When S on Ge's site next to interstitial H in diamond-cubic Ge [Fd-3m] (at the measured lattice, charge +1, atom: S with 3 Ge at 2.39 Å, part of the defect) is calculated with DFT-r2SCAN, the ground-state q_Bader(S) is -0.79 e. We ran LAK on r2SCAN geometries on a Zn atom (bonded to 5 O; to 4 O without the defect; 3.31 Å from the defect) at an O vacancy (charge +2; the missing O was bonded to 2 In and 2 Ga; nearest metals Ga at 2.2 Å, In at 2.3 Å, In at 2.5 Å, Ga at 2.8 Å and Zn at 3.3 Å) in In-Ga-Zn oxide (amorphous, 4:1:1 metal atomic ratio) (remark: such values missed their lab check; a learned potential made the glass; includes a lasting rearrangement of the glass) and found that its ⁶⁷Zn NMR quadrupolar coupling parameter C_Q is 23.1 MHz. We ran ωB97M-V//ωB97X-D3(BJ) on gaseous NiCl(AsH3) (name: (arsine)chloronickel) (remark: not checked against measurements) and found that its adiabatic electron affinity (AEA) for forming the rearranged anion is 1.64 eV. We ran PBE0-D3(BJ)//ωB97X-D3(BJ) on gaseous IrCl(NH2) (name: amidochloroiridium) (remark: a ground state's spin is unsure) and found that its ΔE_elec (quartet − doublet) is 0.03 eV.